First-principles data

According to PBEsol on HSE06 geometries, As substituting for Si adjacent to B substituting for Si in α-quartz silicon(IV) oxide (charge -1, spin 1/2, about C1 symmetry, nucleus: Si with 4 O at 1.60 to 1.63 Å, 3.19 Å from the atom with the most spin) (remark: this charge is never the stable one) has a net unpaired spin inside the atomic Voronoi polyhedron of 0.009 electrons.

According to DD-PBE0 on HSE06 geometries, the Sn–vacancy pair in elemental silicon (charge 0, spin 1, about D3d symmetry, nucleus: Si with 4 Si at 2.35 to 2.36 Å, 3.89 Å from the atom with the most spin, mean of 12 alike) (remark: the ground state is unsure) has a net unpaired spin inside the atomic Voronoi polyhedron of 0.019 electrons.

According to r2SCAN on HSE06 geometries, P substituting for Si adjacent to a C vacancy defect in 4H-carborundum (4H polytype, charge 0, spin 1/2, on the quasi-cubic site of C and the quasi-cubic site of Si, about Cs symmetry, nucleus: Si with 3 C at 1.89 to 1.98 Å, 3.01 Å from the atom with the most spin, mean of 2 alike) has a net unpaired spin inside the atomic Voronoi polyhedron of 0.091 electrons.

According to HSE06 hybrid DFT, F substituting for O adjacent to interstitial F in baddeleyite-type hafnium dioxide (charge -1, spin 1/2, on the O site with 3 Hf at a mean 2.08 Å, about C1 symmetry, nucleus: F with 3 Hf at 2.18 to 2.30 Å, 1 F at 2.23 Å and 1 O at 2.39 Å, part of the defect, 2.3 Å from the atom with the most spin) has a net unpaired spin inside the atomic Voronoi polyhedron of 0.007 electrons and a spin-up minus spin-down p occupation in the atom's PAW sphere of 0.001 electrons.

At the DD-PBE0 on HSE06 geometries level, interstitial O adjacent to interstitial O in β-trisilicon tetranitride (charge -1, spin 1/2, about C1 symmetry, nucleus: Si with 4 N at 1.72 to 1.75 Å, 2.65 Å from the atom with the most spin) shows a net unpaired spin inside the atomic Voronoi polyhedron of 0.017 electrons.